At the RPBE level, diffusion of the pair of substitutional P and a vacancy on Si sites along the (103)[010] symmetric tilt grain boundary in C11b WSi2 (remark: not checked against measurements) shows a point-defect segregation energy from bulk WSi2 (negative if exothermic) of -1.05 eV.

At the HSE06-D3(BJ)//r2SCAN+rVV10 level, the reaction Al-O-H* + SiMe3(NMe2) → Al-O-SiMe3* + HNMe2 (next cycle's ligand exchange; following O-H* + AlMe3 → O-AlMe2* + CH4 and then O-AlMe2* + H2O → O-AlMe(OH)* + CH4 and then O-AlMe(OH)* + H2O → O-Al(OH)2* + CH4; the grafted Al is bonded to one O and one OH of the surface) on α-cristobalite SiO2(101) surface with 4.9 single silanol groups/nm² (A_cell = 1.63 nm²) (remark: not checked against measurements; includes a rearrangement of the surface; the starting surface has a lower form) shows an adsorption energy E_ads of the reactant (negative = exothermic) of -1.28 eV.

At the HSE06-D3//r2SCAN+rVV10 level, AlMe2(OiPr) adsorbed on bare GaN(10-10) (coverage 1.01 per nm², intact) (remark: not checked against measurements; counts from the monomer, though the vapour can be largely dimers; at best metastable, as a reacted form is lower in r2SCAN+rVV10) shows an adsorption energy, defined as E(adsorbate/surface) − E(surface) − E(free adsorbate) of -3.71 eV.

According to DFT (r2SCAN), the (Ga_Al + La_Al) complex in corundum (aluminum oxide) (charge -2, atom: Al with 6 O at 1.86 to 1.96 Å, 2.9 Å from the defect) has a ground-state partial charge on aluminum from Bader analysis of 2.52 e and a defect-induced change in the Bader charge on aluminum of 0.00 e.

At the PBEsol on HSE06 geometries level, the (Zr_Y + V_O) complex in cubic yttria (charge 0, spin 1/2, on the Y site with 6 O at a mean 2.28 Å, about C1 symmetry, nucleus: Zr with 5 O at 2.08 to 2.32 Å, part of the defect and with the most spin) (remark: the isotropic part is numerically unsure by about 3 MHz; the isotropic part lacks core polarization) shows a ⁹¹Zr Fermi contact term A_iso of -20.3 MHz.

At the r2SCAN + Landauer transport level, Mo impurity at the fcc Ir Σ9 (221)[1-10] symmetric tilt GB (substitutional at Ir site, 4.51 solute atoms/nm²) (remark: this method missed its lab check on pure metals' clean boundaries; may not be converged) shows a solute contribution to the specific grain boundary resistance of 0.231 fΩ m², a resistance–area product (RA) of 0.865 fΩ m², a mean electron reflectivity of 62.8 % and an area-normalised Landauer conductance, G/A of 0.7266 ×10¹⁵ S/m².

According to ωB97X-D3(BJ), the transition state of the gas-phase protolysis Rh(CH3O)F5 + CH3OH → Rh(CH3O)2F4 + HF (quartet path) has a d(Rh–F) of the breaking bond of 2.69 Å, a Rh-F Mayer bond order (breaking bond) of 0.14, a d(H–O) of the breaking bond of 1.71 Å, a H-O Mayer bond order (breaking bond) of 0.05, a Rh-O distance (forming bond) of 2.91 Å and a Rh–O Mayer bond order (forming bond) of 0.09.

At the r2SCAN with semicore states level, a Ga atom (bonded to 5 O at 1.83 to 2.19 Å) in amorphous In-Ga-O with In:Ga = 1:5 (pristine, quenched model 3) (remark: such values missed their lab check; a learned potential made the glass) shows a gallium-71 quadrupolar coupling C_Q of 19.5 MHz.

According to DFT (r2SCAN), an O atom (bonded to 1 In, 1 Ga and 1 Zn; 3.60 Å from the defect) at an O vacancy holding two H (charge 0; as two H on metals; the missing O was bonded to 1 Ga and 3 Zn; nearest metals Zn at 1.7 Å, Zn at 2.0 Å, Ga at 2.3 Å, Zn at 2.9 Å and Ga at 3.2 Å) in amorphous mixed oxide of indium, gallium and zinc in the atomic proportions 1:3:2 (remark: not checked against measurements; a learned potential made the glass; with the core hole its sign may differ) has an initial-state oxygen 1s core-electron binding energy minus its mean value in the film without defects of -0.18 eV and an initial-state O 1s core-level binding energy shift relative to the same atom in the defect-free structure of 0.06 eV.

According to r2SCAN+rVV10, the reaction AsH3(g) → AsH2* + H* (dissociative adsorption; AsH2 goes to the Al atom and H to the N atom) at two bonded surface atoms (bare Al and bare N) on clean AlN(11-20) surface (A_cell = 1.07 nm²) (remark: not checked against measurements) has an adsorption energy E_ads of the reactant (negative = exothermic) of -0.90 eV and a reaction energy relative to the separated reactants of -1.50 eV.

At the DFT (r2SCAN) level, an O atom (bonded to 2 Ga and 2 Zn; 3.74 Å from the defect) at an O vacancy (charge 0; the missing O was bonded to 1 Ga and 3 Zn; nearest metals Ga at 1.5 Å, Zn at 1.6 Å, Zn at 2.7 Å, Zn at 2.8 Å and Zn at 3.1 Å) in amorphous Ga-Zn oxide (Ga:Zn = 1:5) (remark: such values missed their lab check; a learned potential made the glass) shows a NQCC C_Q for ¹⁷O of 4.17 MHz and an EFG tensor asymmetry of 0.39.

At the hybrid DFT (HSE06) level, N on C's site next to Ti on Si's site in 4H-SiC (P63mc) (4H polytype, charge 0, spin 1/2, on the hexagonal site of C and the quasi-cubic site of Si, about Cs symmetry, nucleus: Si with 1 N at 1.83 Å and 3 C at 1.86 to 1.89 Å, 3.0 Å from the atom with the most spin) (remark: the isotropic part lacks core polarization) shows an isotropic hyperfine constant a(²⁹Si) of -23.4 MHz and an anisotropic part b of the silicon-29 hyperfine interaction (where A∥ = a + 2b) of -0.51 MHz.

According to HSE06 ΔSCF on r2SCAN+rVV10 geometries, an N atom (in C6H18N3Ti; bonded to 2 C and Ti, and to Si of the surface; one of 2 alike) of reacted Ti(NMe2)4 (split into C6H18N3Ti (on N and Si) and C2H6N (on Si)) on pristine (0001) facet of β-phase Si3N4 (adsorbed at an areal density of 0.67/nm²) (remark: not checked against measurements; the surface is metastable, as it has a lower form; other products may be lower) has a N 1s binding energy shift relative to N bonded to 2 C and Ti in gas-phase TDMAT of 1.65 eV.

According to HSE06 on r2SCAN geometries, MgZnO2:Nb (space group Pmc2₁) with Nb substituting 12.5% of Mg, [Nb_Mg] = 2.6×10²¹ cm⁻³ (ordered alloy, periodic dopants in charge state q = 0, undoped lattice parameters from r2SCAN, w/o SOC) (remark: not checked against measurements) has a ΔEV on doping (host-core aligned) of -0.154 eV, an unfolded spectral weight of the valence band maximum of 90 %, a Nb share of the VB edge of 0.6 %, a CBM energy of the doped crystal relative to the pristine CBM, after alignment at the host cores of -0.363 eV, a band-unfolding weight of the CBM state of 87 % and a Nb contribution to the conduction band minimum of 8.7 %.

At the hybrid DFT (HSE06) level, S_O in beta-gallium(III) oxide (C2/m, monoclinic) (+3 charge state, spin-1/2, at the O site with 3 Ga neighbors at an average distance of 1.91 Å, near-C1 symmetry) (remark: this charge is never the stable one) shows a total spin-up minus spin-down population of the Ga atoms of 0.01 electrons, a total spin-up minus spin-down population of the O atoms of 0.40 electrons and a total spin-up minus spin-down population of the S atoms of 0.59 electrons.

At the LAK on r2SCAN geometries level, an In atom (bonded to 7 O at 2.13 to 2.62 Å) in amorphous mixed oxide of indium, gallium and zinc in the atomic proportions 3:1:1 (pristine, quenched model 7) (remark: such values missed their lab check, which had only other elements; a learned potential made the glass) shows a C_Q(¹¹⁵In) of -171 MHz.

At the HISS level, Fe_Zn in zinc telluride (overall spin moment 4 μB when the defect charge is 0, 3 μB when it is -1) (remark: such values missed their lab check) shows a luminescence band width at 0 K for capture of an electron by the defect with charge 0 of 0.12 eV and a FWHM at 0 K of the luminescence from hole capture by a centre of charge -1 of 0.12 eV.

At the r2SCAN on HSE06 geometries level, Mg on Hf's site next to Ta on Hf's site in HfO2 (Pca21) (charge 0, spin 1/2, about C1 symmetry, nucleus: O with 1 Mg at 2.10 Å and 2 Hf at 2.24 Å, with the most spin) (remark: this charge is never the stable one; the electron may be partly the host's own; in a test radical the isotropic part was over 25% off the all-electron value) shows a Fermi contact hyperfine coupling a_iso of ¹⁷O of -93.8 MHz and an anisotropic ¹⁷O hyperfine coupling constant b (A∥ = a + 2b) of -116 MHz.

At the DD-r2SCAN level, Ir on Ti's site in rutile TiO2 (P42/mnm) (net spin 0 μB at charge -1 and 1 μB at charge -2) (remark: depends on the cell's size; such values missed their lab check) shows a vertical electron photoionization energy of the defect in charge state -2 of 1.16 eV.

At the LAK on r2SCAN geometries level, an O atom (bonded to 2 In and 2 Zn at 1.93 to 2.20 Å) (the higher in coupling of 2 such) in amorphous In-Zn-O with In:Zn = 1:1 (pristine, quenched model 7) (remark: such values missed their lab check; a learned potential made the glass) shows a NQCC C_Q for ¹⁷O of 1.28 MHz.

According to ωB97M-V/SMD//B3LYP-D4, the second transition state in the aqueous oxidation of the Si-Si bond of SiF2-Si on an edge of a ten-atom cage cut from silicon and capped with H, as on a (100) face (a cluster model of silicon) by H2O2 with F⁻ (3 further explicit waters, etchant at 1 mol/L, its parts already together, multistep oxidation; at this point: 2 Si-O bonds form, Si-Si breaks, O-O breaks and 3 H transfers) has a Si-Si Wiberg bond order (bond to the leaving group) of 0.61, an intrinsic atomic orbital partial charge on the central silicon atom of 1.42 e, an IAO charge q(Si) of the leaving atom of -0.06 e and a Wiberg index for the partially formed Si-O bond of 0.41.

According to r2SCAN+rVV10, the reaction GeCl4(g) → GeCl3* + Cl* (dissociative adsorption) at the two atoms of the upper terrace's last dimer (bare Si and bare Si) on Si(001)-(2×1) with SB steps having rebonded edges and H passivation away from the reaction site (in-plane supercell area 4.73 nm²) has a r(Ge-Si), bond formed, in the product geometry of 2.40 Å and a r(Cl-Si), bond formed, in the product geometry of 2.08 Å.

According to HSE06-D3(BJ)//r2SCAN+rVV10, the reaction Sb(CH3)3(g) → Sb(CH3)2* + CH3* (dissociative adsorption) at two atoms of one trimer (bare As and bare As) on clean InAs (111)B substrate with the (2×2) surface structure (in-plane supercell area 1.92 nm²) (remark: not checked against measurements) has an E_ads before reaction (negative = bound) of -0.86 eV and an energy of the product at the best site found, relative to the separated reactants of -1.08 eV.

At the optB88-vdW on rev-vdW-DF2 geometries level, an ordered monolayer of the carboxylic acid C7H6O2 (R-COOH → RCOO* + ½ H2, R = phenyl) on bare Cu(110) (3.72 molecules per nm², 1 per cell) (remark: not checked against measurements; a thicker slab binds a little more weakly) shows an average reaction energy per adsorbate (uncoated surface and gas as reference, negative = favourable) of -1.62 eV.

According to RPBE, an atom of chlorine in place of silicon at the coincidence boundary between Si-terminated (111) CoSi2 and Ta-terminated (0001) TaN of the WC structure type (A = 0.86 nm² per solute, coincidence lattice of 7:12 surface meshes, azimuthal rotation 10.9°, TaN strained by -2.2% and -2.2%) (remark: not checked against measurements; an idealized interface, with no sites tried inside the TaN) has an E_seg at the most stable segregation site, relative to a substitutional site in bulk CoSi2 (negative if bound) of -0.83 eV.

At the ωB97X-D3(BJ) level, gaseous Cr(CO)5(CNMe) (name: pentacarbonyl(methyl isocyanide)chromium) shows a net atomic charge of chromium in the Hirshfeld scheme of 0.19 e, an algebraically smallest Hirshfeld charge of an individual carbon monoxide ligand of -0.08 e, a maximum Hirshfeld ligand charge q_max(CO) of -0.06 e and a net Hirshfeld charge of the methyl isocyanide ligand of 0.14 e.

At the DFT (PBEsol) level, diffusion of Al along the Mo(110)–TiN(111) coincidence boundary, TiN being Ti-terminated (14:13 coincidence cell, rotation angle 0.8°, TiN strained by 0.2% and -2.7%) (remark: the same calculation in r2SCAN missed its lab check; an idealized interface; may depend on the cell's width) shows an activation energy difference relative to bulk diffusion, along the easiest direction of -0.27 eV and a Qgb − Qv + E_seg (minimum over directions, E_seg < 0 for segregation) of -0.38 eV.

According to DD-PBE0 on HSE06 geometries, Cd_Ge in rutile germania (P4_2/mnm, tetragonal) (charge -1, spin 1/2, about D2h symmetry, nucleus: O with 2 Ge at 1.79 Å and 1 Cd at 2.11 Å, 2.11 Å from the atom with the most spin, mean of 2 alike) has a Fermi contact hyperfine coupling a_iso of ¹⁷O of 8.43 MHz, an anisotropic ¹⁷O hyperfine coupling constant b (A∥ = a + 2b) of -0.08 MHz and a net spin within the atom's Voronoi cell of -0.005 electrons.

According to binary-encounter-Bethe (BEB) theory on G0W0 levels//ωB97X-D3(BJ), gaseous Zn(OH)2 (name: dihydroxozinc) (remark: not checked against measurements) has an electron kinetic energy at the ionisation cross-section peak (E_peak) of 105 eV.

According to r2SCAN ΔSCF on r2SCAN+rVV10 geometries, a C atom (bonded to H and 2 C, and to 2 Mo of the surface; C-C 1.48 to 1.52 Å, C-surface Mo 2.24 to 2.61 Å) of intact adsorbed CoCp2 on pristine Mo(110) (adsorbed at an areal density of 0.89/nm²) (remark: its lab check passed, but had no case like this; partly dissociated, with a bond stretched by over 18%) has a C 1s BE (vs. EF, one-point calibration to experiment) of 284.05 eV.

According to HSE06 on r2SCAN geometries, a Ga atom (bonded to 5 O; 3.71 Å from the defect) at an O vacancy (charge 0; the missing O was bonded to 3 Ga; nearest metals Ga at 1.4 Å, Ga at 1.7 Å, Ga at 2.0 Å, Ga at 3.3 Å and Ga at 3.7 Å) in amorphous mixed oxide of indium, gallium and zinc in the atomic proportions 1:4:1 (remark: such values missed their lab check; a learned potential made the glass; includes a lasting rearrangement of the glass) has a gallium-71 quadrupolar coupling C_Q of -18.6 MHz.

According to B3LYP-D4/C-PCM, the third transition state in the aqueous cleavage of the Hf-O bond of Hf(OH)3-OTi(OH)3 (a cluster model of doped or mixed HfO2) by HCl (3 further explicit waters, etchant at 1 mol/L, its parts already together, a path on which the metal first binds the new group; at this point: Hf-O breaks) has a length of the Hf–O bond to the leaving group of 2.804 Å and an imaginary-mode frequency νi (magnitude) of 70 cm-1.